## CuGaSe2(103) covered by AgInS2(103), coincidence cell 3
r2SCAN+rVV10 results
remark: not checked against measurements
valence-band offset (film minus the substrate): -0.70 eV
conduction-band offset (film minus the substrate): -0.49 eV

## F-43m BeS(111)B on R-3m RbHoS2(0001)
r2SCAN+rVV10 with HSE06 band edges results
remark: 4f levels left out
valence-band offset (film minus the substrate): -3.54 eV
conduction-band offset (film minus the substrate): -2.62 eV